Q: What does HSE06+D3(BJ) give for ZnIn2Te4 (zinc indium telluride) (R3m)?
A: The calculated min. direct gap is 0.790 eV.
In the lab, ZnIn2Te4 (phase not stated) shows a smallest direct gap of 1.9 eV (85 K, unpolarized, reflection).

Task: estimate the r²SCANh result for K2PbBr4 (C2/m).
Answer: calculated min. direct gap 3.987 eV

Task: estimate the DFT-HSE06 result for chalcopyrite cadmium tin arsenide.
Answer: calculated min. direct gap 0.211 eV
In experiments on it, the band gap is 0.26 eV (chalcopyrite).

Task: estimate the DFT-HSE06 result for SnHfO3 (R3m) (-4.5% biaxial strain in (0001), no Poisson relaxation).
Answer: calculated min. direct gap 3.560 eV

Task: estimate the GW (G0W0@r²SCAN) result for PbZn4Te5 (Imm2) (in the unit cell of HgZn4Te5).
Answer: calculated min. direct gap 2.059 eV

Q: What does B3PW91 give for YAgTe2 (P-3m1)?
A: The calculated min. direct gap is 2.278 eV.

Q: What does r²SCAN+D4 give for Te2O3F2 (P-1) (biaxial ε_∥ = +1%, (001) plane)?
A: The calculated min. direct gap is 4.020 eV.

Task: estimate the r²SCANh+SOC result for ordered SrS0.25Se0.75 (Pmmm).
Answer: calculated min. direct gap 3.145 eV

Q: What does HSEsol give for Li2LaAlO4 (I-42m)?
A: The calculated min. direct gap is 6.614 eV.

Task: estimate the HISS result for ZnHfO3 (R3c) (-0.75% uniaxial deformation along [1-100]).
Answer: calculated min. direct gap 6.385 eV

Task: estimate the DFT-HSE06 result for Ag4TiTe4 (I-42m) (biaxial ε_∥ = -3%, (110) plane).
Answer: calculated min. direct gap 1.877 eV, strain-induced change in total energy 11.37 meV atom⁻¹ and mean in-plane stress (negative in compression) -2.112 GPa

Task: estimate the DFT (LDA) result for NaSrScF6 (P312).
Answer: calculated min. direct gap 7.156 eV

Q: What does DFT-HSE06 give for Pb3Zn3Te5Se (Cm)?
A: The calculated min. direct gap is 1.061 eV.

Q: What does DFT-HSE06 give for Na3TeH (Pm-3m)?
A: The calculated min. direct gap is 3.739 eV.

Q: What does DFT-PBEsol give for RbNbO3 (rubidium niobate) (P4mm)?
A: The calculated min. direct gap is 2.640 eV.

Task: estimate the HISS+SOC result for ordered AlP0.6Sb0.4 (R3m) (-4.5% biaxial strain in (10-10), no Poisson relaxation).
Answer: calculated min. direct gap 1.237 eV, strain-induced change in total energy 62.43 meV atom⁻¹ and mean in-plane stress (negative in compression) -10.41 GPa

Task: estimate the rSCAN result for Rb2PdF3I (Amm2).
Answer: calculated min. direct gap 0.983 eV

Task: estimate the B1WC result for Li2CdI4 (P-42m) (+2.4% biaxial strain in (001), no Poisson relaxation).
Answer: calculated min. direct gap 3.623 eV

Q: What does CAM-B3LYP give for Bi2S3 (bismuth trisulfide) (P2_1/m) (in the unit cell of Bi2Se3)?
A: The calculated min. direct gap is 4.424 eV.
As measured, Bi2S3 (Pnma) has a smallest direct gap of 1.7 eV (electrodeposited film).

Task: estimate the DFT-r2SCAN result for KNa3TiS4 (P-43m).
Answer: calculated min. direct gap 3.138 eV

Q: What does DFT-HSE06 give for Cd2InPN4 (Pmn2_1)?
A: The calculated min. direct gap is 1.429 eV and the directional harmonic mean hole mass ⟨1/m_h*⟩⁻¹ is 1.076 mₑ.

Task: estimate the r²SCANh result for InGa2AlAs4 (Pmm2) (-1.6% biaxial strain in the (001) plane).
Answer: calculated min. direct gap 1.434 eV

Task: estimate the DFT-HSE06 result for Cs2HfF6 (cesium hexafluorohafnate) (Fm-3m).
Answer: calculated min. direct gap 9.297 eV

Task: estimate the SCAN result for ordered Sn0.25Si0.75 (Pmmn).
Answer: calculated min. direct gap 0.656 eV